* Mg2Pt3Ga2 (space group No. 166), neutral Pt antisite on the Mg site, 28-atom simulation cell, with respect to the elemental phases: DFT (PBEsol) E_f 1.3 eV
* TiTa2Nb3C3 (space group No. 146), neutral Ta vacancy (site 2 of 2), 36-atom simulation cell, with respect to the elemental phases: DFT (r2SCAN) E_f 5.4 eV
* Ba3Zn4Si4 (space group Immm), neutral Zn vacancy (3-fold site), 33-atom cell, from the pure elements: hybrid DFT (HSE06) (remark: doubtful: it includes the strain energy of another functional's geometry) E_f 1.5 eV
* HfFe2Ge (space group No. 225), neutral Hf vacancy, 32-atom simulation cell, with respect to the elemental phases: DFT-LDA (remark: doubtful: it includes the strain energy of another functional's geometry) E_f 6.3 eV
* KHBr2 (space group No. 194), neutral Br vacancy, 32-atom simulation cell, with respect to the elemental phases: PET-OMat-S+D3(BJ) (machine-learned potential) E_f 3.7 eV
* Ge2Bi2S2Te3 (space group No. 160), neutral S antisite on the Te site (next to 6 Bi), 36-atom simulation cell, with respect to the elemental phases: r2SCAN+rVV10 E_f -0.4 eV
* Sn4Ge3Si5 (space group No. 25), neutral Ge antisite on the Sn site (site 2 of 4), 24-atom simulation cell, with respect to the elemental phases: DFT (r2SCAN) E_f -0.2 eV
* ScCoBN (space group No. 129), neutral O interstitial, 32-atom simulation cell, with respect to the elemental phases: DFT-LDA (remark: doubtful: it includes the strain energy of another functional's geometry) E_f 0.5 eV